{"formula": "Mn4GeS8", "sg": "R-3m, #166", "case": "neutral S monovacancy (3-fold site), 26-atom simulation cell", "xc": "DFT (PBEsol)", "density of states within about 0.4 eV of the Fermi level [states/eV per atom]": 0.530, "spin polarisation near the Fermi level [%]": -39.98, "net spin moment of the cell [μB]": 17.62, "largest spin moment on one atom [μB]": 3.174}
{"formula": "Al3Ni2CoHf3", "sg": "P-62m, #189", "xc": "BLYP", "density of states within about 0.4 eV of the Fermi level [states/eV per atom]": 0.688}
{"formula": "φ-Al10Mn3", "case": "Zn incorporated on the Mn sublattice, substituted fraction x = 1/6", "xc": "DFT-LDA", "density of states within about 0.4 eV of the Fermi level [states/eV per atom]": 0.545, "spin polarisation near the Fermi level [%]": -1.23, "largest spin moment on one atom [μB]": 0.604}
{"formula": "PtNb2Si2", "sg": "P4/mbm, #127", "case": "Au incorporated on the Pt sublattice, substituted fraction x = 1/6", "xc": "HSE06 hybrid DFT", "density of states within about 0.4 eV of the Fermi level [states/eV per atom]": 0.440}
{"formula": "Al2In5N3As4", "sg": "R3m, #160", "xc": "DFT (PBEsol)", "density of states within about 0.4 eV of the Fermi level [states/eV per atom]": 0.089}
{"formula": "Sc6InS4", "sg": "P21/m", "case": "neutral In-on-S antisite (site 2 of 2), 44-atom cell", "xc": "r2SCAN meta-GGA", "density of states within about 0.4 eV of the Fermi level [states/eV per atom]": 0.528}
{"formula": "TaNbSi2P2", "sg": "P4mm", "case": "neutral Si vacancy, 24-atom cell", "xc": "HSE06 hybrid DFT", "density of states within about 0.4 eV of the Fermi level [states/eV per atom]": 0.251}
{"formula": "NbHf6C4N3", "sg": "Cm, #8", "case": "neutral C monovacancy (site 3 of 4), 42-atom simulation cell", "xc": "DFT (PBEsol)", "density of states within about 0.4 eV of the Fermi level [states/eV per atom]": 0.237}
{"formula": "AgTa2F12", "sg": "P-1, #2", "xc": "r2SCAN+D3(BJ)-ATM", "density of states within about 0.4 eV of the Fermi level [states/eV per atom]": 0.195}
{"formula": "CuO", "sg": "P42/mmc", "case": "Pb substituting for Cu, 1 in 16", "xc": "HISS", "remark": "doubtful: the cells may differ in a second way, such as a distortion that only some of them made, so their differences needn't come from the stated change", "density of states within about 0.4 eV of the Fermi level [states/eV per atom]": 0.155}
{"formula": "HgPd2MgSr", "sg": "F222, #22", "xc": "MS2", "density of states within about 0.4 eV of the Fermi level [states/eV per atom]": 0.362}
{"formula": "Ga2La8Si", "sg": "P-1, #2", "xc": "DFT (PBEsol)", "density of states within about 0.4 eV of the Fermi level [states/eV per atom]": 1.062}
{"formula": "V2Cr3", "sg": "I4/mmm", "case": "Sn substituting for V, 1 in 10", "xc": "r2SCAN+rVV10", "density of states within about 0.4 eV of the Fermi level [states/eV per atom]": 0.860}
{"formula": "Ga8Ru3Y3", "sg": "C2/m, #12", "case": "Pt incorporated on the Ru sublattice (4-fold site), substituted fraction x = 1/6", "xc": "r2SCAN meta-GGA", "density of states within about 0.4 eV of the Fermi level [states/eV per atom]": 0.463}
{"formula": "AlZr3C2 MAX phase", "case": "Mo incorporated on the Al sublattice, substituted fraction x = 1/6", "xc": "DFT (PBEsol)", "density of states within about 0.4 eV of the Fermi level [states/eV per atom]": 0.359}
{"formula": "Ga2Zn2Y", "sg": "P4/nmm, #129", "case": "neutral Ga monovacancy (4-fold site), 30-atom simulation cell", "xc": "HSE12", "density of states within about 0.4 eV of the Fermi level [states/eV per atom]": 0.235}
{"formula": "Y4As3Sb", "sg": "Cmmm, #65", "case": "neutral Y monovacancy (next to 5 As and 1 Sb), 32-atom simulation cell", "xc": "r2SCAN+SOC", "density of states within about 0.4 eV of the Fermi level [states/eV per atom]": 0.288}
{"formula": "Y2Pt4CuGe3", "sg": "P-4m2", "case": "neutral Pt vacancy (site 2 of 3), 30-atom cell", "xc": "SG4", "density of states within about 0.4 eV of the Fermi level [states/eV per atom]": 0.540}
{"formula": "TiHf2Se4Te2", "case": "neutral Se monovacancy (site 2 of 4) in a sheet, 27-atom simulation cell", "xc": "MS-PBEl", "density of states within about 0.4 eV of the Fermi level [states/eV per atom]": 0.474}
{"formula": "VTi2Hf2N5", "sg": "R-3m, #166", "case": "neutral Hf antisite on the vanadium site, 40-atom simulation cell", "xc": "r2SCAN+SOC", "density of states within about 0.4 eV of the Fermi level [states/eV per atom]": 0.418}
{"formula": "BiPdCa", "sg": "Pnma, #62", "xc": "HSE06 hybrid DFT", "density of states within about 0.4 eV of the Fermi level [states/eV per atom]": 0.385}
{"formula": "BiInMg14", "sg": "P-6m2, #187", "case": "neutral native In interstitial, 48-atom simulation cell", "xc": "r2SCAN+SOC", "density of states within about 0.4 eV of the Fermi level [states/eV per atom]": 0.400}
{"formula": "A15 W", "case": "substitutional La dopant (12-fold site), La doping level: 3.12%", "xc": "LAK", "density of states within about 0.4 eV of the Fermi level [states/eV per atom]": 0.500}
{"formula": "AlWO4", "sg": "Cmmm, #65", "case": "Si incorporated on the O sublattice (next to 1 Al and 2 W), Si doping level: 25%", "xc": "r2SCAN meta-GGA", "density of states within about 0.4 eV of the Fermi level [states/eV per atom]": 0.287}